Computed values

α-cristobalite SiO<sub>2</sub>(101) surface with 4.9 single silanol groups per nm², band of the O-H stretch of weakly hydrogen-bonded OH bonded to Si (the higher in wavenumber of 2 such; one mode per cell) at the reacting site after the step O-SiMe3* + MoO2Cl2 → O-MoO2Cl* + SiMe3Cl (earlier: SiMe3(NMe2) binds at O-H and loses NMe2 as HNMe2), 1.6 nm² cell / rev-vdW-DF2 (remark: the product may have lower forms) / average length of the bonds undergoing the stretching vibration: 0.975 Å